Simulation summary

According to r2SCAN+rVV10, InLa₄Mg₃ in #166 has a bulk modulus B of 38 GPa. At the r2SCAN+rVV10 level, the (10-10) surface of ScCd3 in P63/mmc shows a WF of 4.2 eV. At the r2SCAN level, Zr3C2 in R-3m shows a net magnetization of 0.0 μB/atom. According to LDA, BiHg₈ in #2 has a net magnetization of 0.0 μB/atom. According to derived from HSE06, and from the study of doping limits (r2SCAN, against HSE06's band edges), pyrite-type MgTe2 in Pa-3 has a doping-limit window width of 1.34 eV. At the r2SCAN+rVV10 level, Zr2Ag3 in P4/nmm shows an average volume per atom of 19 Å^3/atom. According to HSE06, 1T-CCl₂Sc₂ has a calculated energy gap of 1.6 eV. At the the study of adsorption in HSE06 (starting from r2SCAN's structures) level, the (010) surface of HfNb₃ in #71 shows a ΔE_O* (HSE06) of -2.948 eV. According to HSE06 with spin-orbit coupling where it matters, at 300 K, Al₂GaSb₃ in #9 has a HSE06 density-of-states hole mass mdh of 0.49 m0. At the r2SCAN level, the (011) surface of C₂NiTi₄ in #63 (NM calculation) shows an E_surf of 2.5 J/m2. At the r2SCAN level, AlIr₃Pr₂ in #166 shows a ρ of 12.92 g/cm3, a decomposition energy ΔEd (compound minus competing phases) of 1 meV atom⁻¹ and a DOS at the Fermi level of 0.42 per eV per atom. According to DD-RSH-CAM with spin-orbit coupling, Cd₂SSe in #33 has a calculated DD-RSH-CAM minimum direct gap minus fundamental gap of 0.00 eV. According to r2SCAN+rVV10, N₈NbTi₇ in #225 has a shear elastic modulus of 200 GPa and an E-modulus of 493 GPa. According to r2SCAN+rVV10, the (111) surface of L21 GaHfNi₂ (NM calculation) has an E_surf of 2.4 J/m2. According to HSEsol, As₁₆GeMg₁₆P₁₆Sn₁₅ in #5 has a calculated energy gap of 1.7 eV. According to r2SCAN+rVV10, cubic sodium selenoantimonate has a shear elastic modulus of 6 GPa and an E-modulus of 18 GPa. At the r2SCAN level, the (101) surface of FePd₆Ta in #123 shows an E_surf of 2.0 J/m2. According to r2SCANh, C₁₆Hf₇N₃₂Pb in #5 has an average volume per atom of 16 Å^3/atom. According to r2SCAN, the (010) surface of Cu₂Ni₄P₆Sr₃ in #71 (NM calculation) has an E_surf of 0.9 J/m2. At the r2SCAN level, the (103) surface of CuAl2-type NiTa₂ (NM calculation) shows an E_surf of 3.0 J/m2. According to r2SCAN, Ti24Mo8C24N in Pmm2 (no spin) has a calculated energy gap of 0.0 eV. At the the study of adsorption in HSE06+D4 (starting from r2SCAN's structures) level, the (010) surface of Al₄GaSb₅ in #44 shows a hydrogen adsorption energy E_ads at the HSE06-D4 level of 0.43 eV. At the r2SCAN level, potassium gadolinium tungstate (KGdW₂O₈) in #15 (remark: the magnetic order is undecided) shows a net magnetization of 0.0 μB/atom. According to HSE06, Zn2GaAsN4 in I-4 has a smallest HSE06 direct gap between the first and second conduction bands near the band edge (up to 5 eV) of 1.44 eV. At the r2SCAN level, DyKO₂ in #166 shows a ΔHf of -3.0 eV/atom. According to G0W0@r2SCAN, gamma-magnesium orthogermanate (start: r²SCAN) has a lowest direct QP gap from one-shot GW starting from r2SCAN of 6.53 eV and an energy of the minimum direct gap above Eg in r²SCAN-based G₀W₀ of 0.00 eV. Experiment gives Mg2GeO4 (spinel, Fd-3m) an optical gap of 5.1 eV (film, spectroscopic ellipsometry). At the HSE06 level, AuBaLaS₃ in #62 shows a calculated minimum vertical gap between the valence and conduction bands of 2.69 eV and a calculated Eg^SOC of 2.61 eV. At the r2SCAN level, Ga₂NiRu in #123 shows a shear elastic modulus of 90 GPa and an E-modulus of 234 GPa. According to r2SCAN, by a search for non-collinear orders, FeLuO₄Zn in #160 has a total magnetization from a noncollinear calculation of 0.00 μB per formula unit. At the r2SCAN level, the (100) surface of Fe₈HfSe₁₅ in #1 (remark: perhaps lowered by a distortion) shows an E_surf of 0.2 J/m2. At the r2SCAN level, Au₃Pd₁₂Sb in #229 shows a shear elastic modulus of 37 GPa and an E-modulus of 103 GPa. According to r2SCAN, the (131) surface of AlCo₃Mn₂ in #65 has an E_surf of 2.4 J/m2.